Computed values

ordered Sn₀.₄₃₇₅Ge₀.₁₂₅Si₀.₄₃₇₅ (P3m1, no. 156), at p = 4 GPa
functional: r²SCAN
relative change in volume ΔV/V0: -5.601 %